Within PBEsol on r²SCAN+rVV10 geometries, an isolated slab with 6 metal-atom layers built from bulk ferroelectric Pca21 ZrO2 in the (100) orientation (polar axis along c, 2 HF adsorbed on each surface per 26 Å² cell) (remark: not checked against measurements) is found to have an E_surf (mean of both faces, relative to the crystal and free HF at 0 K) of -0.80 J/m2, an energy with respect to the bulk monoclinic (P21/c) phase and isolated HF at 0 K of -162.7 meV per cation, a parent bulk phase energy with the monoclinic (P21/c) bulk set to zero of 52.3 meV per cation and a total-energy change on adsorption per HF added to the pristine slab (negative if stabilizing) of -1.815 eV.
a free-standing Hf0.5Zr0.5O2 slab (parent phase: monoclinic P21/c, orientation: (010), cation layers: 6) (alternate-plane Hf/Zr ordering, 1×2 lateral supercell, bare surfaces) was studied in LDA on r²SCAN+rVV10 geometries (remark: not checked against measurements), where its E_surf (mean of both faces) equals 1.65 J/m2, its excess energy over the monoclinic bulk crystal (space group P21/c) equals 455.2 meV per cation and its absolute vacuum-level difference between the two surfaces equals 0.02 eV.
an isolated slab with 4 metal-atom layers built from bulk ferroelectric Pca21 HfO2 in the (101) orientation (polarization along c, 1 OH⁻ adsorbed on the positive surface and 1 H⁺ on the negative surface per 36 Å² cell) was studied in HSE06 on r²SCAN+rVV10 geometries (remark: not checked against measurements), where its E_surf (mean of both faces, relative to the crystal and free H2O at 0 K) equals 1.22 J/m2, its energy with respect to the bulk monoclinic (P21/c) phase and isolated H2O at 0 K equals 762.9 meV per cation, its parent bulk phase energy with the monoclinic (P21/c) bulk set to zero equals 72.4 meV per cation and its reaction energy ΔE per +/− charge pair deposited on the surfaces of the adsorbate-free slab, with H2O as reactant (negative if downhill) equals -2.587 eV.